Within r²SCAN, an O atom (bonded to 1 In and 3 Zn; 3.92 Å from the defect) at an O vacancy (charge +2; the missing O was bonded to 3 In and 1 Zn; nearest metals In at 2.2 Å, In at 2.3 Å, In at 2.6 Å, Zn at 2.7 Å and Ga at 3.1 Å) in a-InGaZnO4 obtained at a quenching rate of 3 K ps⁻¹ (remark: not checked against measurements; a learned potential made the glass; without the cell's charged background, about 0.2 eV higher per unit of positive charge; with the core hole its sign may differ) is found to have an initial-state O 1s core-level binding energy shift relative to the O average in the defect-free film of 0.22 eV and a change in the atom's initial-state O 1s binding energy on introducing the defect of 0.28 eV.